When the Nb5Te4(1 1 0) surface (I4/m, #87) (14.5 Å thin film) is calculated with r²SCAN+SOC, the work function is 3.84 eV.
When the SnAgLu(10-10) surface (P6_3mc, #186) (8.0 Å thin film) is calculated with r²SCAN+SOC, the work function is 4.49 eV.
When the (100) surface of SrCa5Zn6 (Cmmm) (7.8 Å film) is calculated with r²SCAN+SOC, the work function is 3.09 eV.
When a free-standing 2D crystal of MnSbTe (P3m1, #156) (1L nanosheet) is calculated with r²SCAN+rVV10 (remark: doubtful), the work function is 4.86 eV.
When a (010) slab of Rh2Ti (~12 Å thick, outermost Ti replaced by Hf) is calculated with DFT (PBEsol), the work function is 4.73 eV.
When the ordered YGa0.2Al0.8(1 1 0) surface (P4/mmm, #123) (5.0 Å thin film) is calculated with DFT (PBEsol), the work function is 3.13 eV.
When the Cl_{Se} defect (next to 1 Nb and 2 Ti) in a sheet of TiNb2Se6 (sublattice concentration 1/18) is calculated with hybrid DFT (HSE06), the work function is 5.19 eV.
When the (100) surface of Pd5Se (C2/m) (11.5 Å film) is calculated with OFR2, the work function is 4.64 eV.
When the CuRh3(11-20) surface (R-3m, #166) (5.3 Å thin film) is calculated with DFT (LDA), the work function is 4.86 eV.
We ran DFT (PBEsol) on the NiRuTa2Si2(11-20) surface (R3m, #160) (10.2 Å thin film) and found that its work function is 4.40 eV.
When the (110) surface of Ti4Ru5Sn (P4/mmm) (8.7 Å film) is calculated with hybrid DFT (HSE06), the work function is 4.50 eV.
We ran DFT (r2SCAN) on the (001) surface of Hf2C (Fd-3m) (13.8 Å film) and found that its work function is 3.65 eV.
We ran MS-PBEl on the (001) surface of Sr2Au (Pnnm) (9.0 Å film) and found that its work function is 2.53 eV.
We ran r²SCAN-L on the VB(0 0 1) surface (Pnma, #62) (8.5 Å thin film) and found that its work function is 4.26 eV.
We ran DFT (PBEsol) on the PdPtLa2(11-20) surface (R-3m, #166) (8.4 Å thin film) and found that its work function is 3.35 eV.
We ran vdW-DF on the (100) surface of VRh (Cmmm) (8.6 Å film) and found that its work function is 4.18 eV.
When the ordered PbSnS1.5Se0.5(10-10) surface (R-3m, #166) (6.0 Å thin film) is calculated with DFT (r2SCAN), the work function is 4.31 eV.
When the CuMgCa(1 0 0) surface (P4/nmm, #129) (12.7 Å thin film) is calculated with DFT (r2SCAN), the work function is 3.23 eV.
When the PtTmP(11-20) surface (P-6m2, #187) (4.1 Å thin film) is calculated with DFT (r2SCAN), the work function is 4.12 eV.
We ran BEEF-vdW on the (10-10) surface of SrLa2Cu6 (P6/mmm) (19.1 Å film) and found that its work function is 3.52 eV.
When the Zr2Hf3CN4(1 1 0) surface (I4mm, #107) (9.1 Å thin film) is calculated with hybrid DFT (HSE06), the work function is 2.02 eV.
We ran DFT (PBEsol) on the Ni2PdPt2Fe5(1 1 0) surface (P4/mmm, #123) (3.7 Å thin film) and found that its work function is 4.91 eV.
When the Mo4TaTi(0 1 0) surface (Cmmm, #65) (9.5 Å thin film) is calculated with EV93, the work function is 3.37 eV.
When the Cu3Ag4(1 0 0) surface (I4mm, #107) (5.6 Å thin film) is calculated with DFT (r2SCAN) (remark: doubtful: the cells may differ in a second way, such as a distortion that only some of them made, so their differences needn't come from the stated change), the work function is 4.38 eV.